Calculated properties

Formula; Space group; Case; Method; Electronic density of states near the Fermi level (within about 0.2 eV) [states/eV per atom]; Strain energy per atom [meV per atom]; Uniaxial normal stress (compression negative) [GPa]
YPd₆Sb; P4/mmm; +2.4% uniaxial strain along [001], other dimensions held; DFT (PBEsol); 0.381; 6.291; 5.066